Computed values

crystal  symmetry  theory  remark  mixing enthalpy with respect to F-43m BP and F-43m AlP [meV/atom]
AlB3P4  P-43m  PBE+D3(BJ)  doubtful: it includes the strain energy of another functional's geometry  261.7
Al<sub>3</sub>BP<sub>4</sub>  P-43m  PBE+D3(BJ)  doubtful: it includes the strain energy of another functional's geometry  164.8